DFT results

Q: What does r²SCAN give for rhombohedral Ag1 Ba2 Cu1 (space group R3m, rhombohedral) ((11-20) plane strained biaxially by -1%)?
A: The density of states within about 0.2 eV of the Fermi level is 0.687 states/eV per atom, the mean Fermi velocity is 3.669 10⁵ m/s, the energy relative to the unstrained cell is 0.789 meV/atom and the mean in-plane stress, positive in tension is -0.319 GPa.

Q: What does HSE06 give for orthorhombic ordered Mg0.5Hg0.25Zn0.25Te0.25Se0.75 (space group Pmm2, orthorhombic) (remark: doubtful: it includes the strain energy of another functional's geometry)?
A: The energy of mixing from Mg2HgZnTe4 and Mg2HgZnSe4 in the Pmm2 structure is 15.30 meV/atom.

Q: What does evGW@r²SCAN give for orthorhombic ordered In0.75Ga0.25P0.5As0.5 (space group Amm2, orthorhombic)?
A: The theoretical smallest direct gap is 0.869 eV.

Q: What does LDA give for triclinic Cd2 P1 Pb1 Sb3 Sn1 (space group P1, triclinic)?
A: The density of states within about 0.2 eV of the Fermi level is 0.046 states/eV per atom.

Q: What does PBEsol give for orthorhombic Au2 Cu1 Ge1 Sr1 (space group Imm2, orthorhombic)?
A: The density of states within about 0.2 eV of the Fermi level is 0.439 states/eV per atom, the Drude plasma energy (mean over directions) is 5.121 eV and the resistivity times mean free path, ρλ (mean over directions) is 13.71 10⁻¹⁶ Ω m².

Experiment gives SrO (Fm-3m) a band gap of 5.8 eV.
Task: estimate the AM05 result for B1 strontium oxide.
Answer: theoretical band gap 3.23 eV

Task: estimate the GLLB-SC result for monoclinic ordered CaSn0.5Ge0.5Te2 (space group P2/m, monoclinic).
Answer: hole mass (harmonic mean over directions) 0.483 m_e

Q: What does r²SCAN give for antiperovskite tetracobalt nitride ((001) plane strained biaxially by +1.6%)?
A: The volume is 10.4 Å³/atom.

Task: estimate the PBEsol result for Mg5OSe4 (space group I-4m2).
Answer: theoretical smallest direct gap 2.494 eV

Task: estimate the WC result for rhombohedral Ga3 V1 Zr2 (space group R-3m, rhombohedral).
Answer: net magnetic moment 0.07 μB/atom

Task: estimate the PBEsol result for tetragonal Ni2 Pd1 Pt1 Si2 (space group P4mm, tetragonal).
Answer: lowest optical phonon at the zone centre (negative if imaginary) 107.1 cm⁻¹, resistivity from phonons at 300 K (in the basal plane) 10.39 μΩ cm, resistivity from phonons at 300 K (along c) 13.23 μΩ cm, electron-phonon coupling constant λ 0.121 and electrons' mean free path at 300 K 25.50 nm

Q: What does BEEF-vdW give for orthorhombic ordered HgS0.6Te0.4 (space group Imm2, orthorhombic)?
A: The theoretical band gap is 0.00 eV.